With transition-state theory on HSE06-D3(BJ)//r²SCAN+rVV10 with a CCSD(T) cluster correction, we obtain for the etch step (*O)Si(OH)3 + H2O(g) → *OH + Si(OH)4(g) (H2O breaking the last Si-O back bond; once the site has reacted with 2 H2O) on a-SiO₂ (4.1 OH/nm²) (four-coordinate Si site, Si-O = 1.61/1.61/1.63/1.65 Å in the initial state, 1.63 Å bond dissociates, 1.45 nm² periodic cell) (remark: r2SCAN+rVV10 missed its lab check on barriers; one patch of a glass that a learned potential made; one site of one small amorphous model; the surface is metastable, as it has a lower form) a log10 of the elementary-step rate per free surface site in s⁻¹ from the gas at p = 1 Torr and T = 250 °C of -8.8, a log10 of the elementary-step rate per free surface site in s⁻¹ from the gas at p = 1 Torr and T = 600 °C of -4.4, a decadic logarithm of the barrier-crossing rate constant in s⁻¹ from the adsorbed state at 25 °C of -17.0, a decadic logarithm of the barrier-crossing rate constant in s⁻¹ from the adsorbed state at 250 °C of -4.7 and a decadic logarithm of the barrier-crossing rate constant in s⁻¹ from the adsorbed state at 600 °C of 1.8.

Calculations on the B_{Ga} defect in zinc-blende GaSb (neutral charge state, defect density 1×10²⁰ cm⁻³) with r²SCAN + T-matrix and Boltzmann transport (remark: this method missed its lab check) yield a lattice contribution to the thermal conductivity at 200 K of 37.1 W/(m K), a lattice contribution to the thermal conductivity at 400 K of 19.7 W/(m K) and a lattice contribution to the thermal conductivity at 600 K of 12.9 W/(m K).

Calculations on wurtzite-structure AlN with 41.7% of its cation sites occupied by Y (fully relaxed, one Al₂₈Y₂₀N₄₈ SQS, uniform switching through the layered hexagonal (P6_3/mmc) structure) with LDA (remark: not checked against measurements) yield an energy barrier to polarisation reversal, ΔEb of 125.2 meV per formula unit and a ΔE(reversed − initial), same dopant site occupancy of -9.8 meV per formula unit.

Calculations on Cd_Al at the ISF on the (111) plane in AlP (space group F-43m, No. 216) (q = -1) with r²SCAN (VASP) yield a Bader charge of Cd at the site nearest the fault plane of 0.6 e, a d_min(Cd–P) at the site closest to the fault plane of 2.521 Å, a Cd off-site displacement (site nearest the fault plane) of 0.03 Å, a Bader charge of Cd far from the fault of 0.6 e, a shortest Cd–P bond length far from the fault of 2.518 Å and an off-site shift Δr(Cd) at a site remote from the fault of 0.01 Å.

Calculations on the NiSi₂(111) slab with one Rh atom substituted at the Ni site 0.7 Å below its Si-terminated surface with RPBE on rescaled rev-vdW-DF2 geometries (remark: the same calculation in rev-vdW-DF2 missed its lab check on pure metals) yield a Rh-for-Ni substitutional energy E_subst (reference states: pure solid Rh, pure ferromagnetic solid Ni) of -0.55 eV and an energy of the impurity at this site relative to the same kind of site 3.8 Å deep (negative means more stable here) of 0.11 eV.

Calculations on an S atom (in CH3O3S; bonded to 3 O and C) of reacted MeSO3H (split into CH3O3S (on Mo) and H (on O)) on Mo(110), with half a layer of O in threefold hollows (2×1) (coverage 0.89 per nm²) with r²SCAN on r²SCAN+rVV10 geometries (remark: other products may be lower) yield a net Bader charge of the sulfur atom in the ground state of 3.14 e, a S Bader charge (core-hole state, incl. hole charge) of 2.23 e and a gain in QTAIM electron population of the adsorbate due to the core hole (exaggerates the charge transfer) of 0.46.

Calculations on chlorine interstitial (Cl_i) in a-In-Ga-Zn-O with In:Ga:Zn = 3:2:1 (charge -1, as a chloride ion, with Cl bonded to In at 2.66 Å, In at 2.75 Å) with r2SCAN (remark: a learned potential made the glass) yield a highest harmonic LVM wavenumber of the defect in a rigid host of 218 cm⁻¹ and a Bader charge of that Cl of -0.70 e.

With HSE06, we obtain for O interstitial in amorphous Ga-Zn-O (Ga:Zn = 2:1) (at a site where it rests at charge 0 as a peroxide ion, with O bonded to Ga at 1.92 Å, Zn at 1.96 Å, and O bonded to Ga at 1.87 Å) (remark: a learned potential made the glass; not checked against measurements, and a related check on crystals missed; a single hole may be bound too weakly; one site in one model; a lower form of another sort isn't counted) a transition level ε(0/-1) measured down from the CBM of 1.59 eV, a transition level ε(-1/-2) measured down from the CBM of 2.09 eV, a transition level ε(0/-1) measured from the VBM of 1.15 eV and a transition level ε(-1/-2) measured from the VBM of 0.65 eV.

With r²SCAN ΔSCF, we obtain for a nearest-neighbor Cᵢ–Cᵢ pair in 4H-SiC (4H polytype, charge 0, on the C site with 4 Si at 1.88 to 1.90 Å, atom: Si with 5 C at 1.71 to 2.16 Å, 1.7 Å from the defect) (remark: such values missed their lab check; the frozen core may make Si's shifts 10 to 20% too large) a Si 2p XPS chemical shift vs. the equivalent site in the defect-free crystal of -0.89 eV, a Si 2p XPS chemical shift vs. the mean of all silicon sites in the defect-free crystal of -0.87 eV, an initial-state contribution to the Si 2p core-level shift relative to the same site in the perfect crystal of -0.91 eV and a final-state contribution to the Si 2p core-level shift relative to the same site in the perfect crystal of 0.02 eV.

Calculations on the removal of OH from gaseous SnH(OH)₃ to leave SnH(OH)₂ with ωB97M-V//ωB97X-D3(BJ) (remark: not checked against measurements) yield a BDE(0 K) of 3.89 eV.

With PBE0-D3(BJ)//ωB97X-D3(BJ), we obtain for the product complex (PC) for the ligand exchange RuF₅(g) + Si₂H₆(g) → RuHF₄(g) + SiH₃SiH₂F(g) (quartet state) (remark: not checked against measurements) a 298 K enthalpy referenced to the isolated reactants of -215.4 kJ mol⁻¹.

With PBE0-D3(BJ)//ωB97X-D3(BJ), we obtain for the gas-phase dissociative electron attachment e⁻ + ZnCl2(NHMe2) → ZnCl(NHMe2) + Cl⁻ (remark: not checked against measurements) a thermochemical onset at 0 K of 1.10 eV.